Computed values

Compound & Symmetry & System & Functional & Result \\
\hline
InScN2 & P3m1 & - & MS2 & hole conductivity effective mass (directional harmonic mean) 0.629 m_e \\
TiVS₃Se & P3m1 & - & r²SCAN+rVV10 & theoretical electronic band gap 0.00 eV \\
TaCrP8 & C2 & +1% biaxial strain in the (001) plane & GGA-PBEsol & lattice parameter a 5.319 angstrom; b-axis length 11.12 angstrom; cell parameter along the c axis 5.791 angstrom; D_calc 4.988 g/cm³; mean NN distance 2.247 angstrom; shortest bond length from P to its first coordination sphere 2.201 angstrom \\
SnZr3O8 & Amm2 & - & rev-vdW-DF2 & hole conductivity effective mass (directional harmonic mean) 1.546 m_e \\